Within rev-vdW-DF2 on r²SCAN+rVV10 geometries, the reaction Zr-O + HCl → Zr-Cl + H-O of one molecule with one Zr-O bond in amorphous Zr2Al2O7 (at one 2.18 Å bond picked as typical, with the attacked Zr bonded to 7 O, and the leaving O to 1 Al and 3 Zr at angles of 99°, 99° and 131° to the bond) (remark: the same calculation in r2SCAN+rVV10 missed its lab check on reaction energies; a learned potential made the glass; other bonds change too; the search is unsure in glasses with a metal; the molecule falls apart with no barrier; the attacked bond doesn't fully break; includes a lasting rearrangement of the glass) is found to have a reaction energy ΔE referenced to the isolated molecule and the bare glass, negative if favorable of 2.26 eV.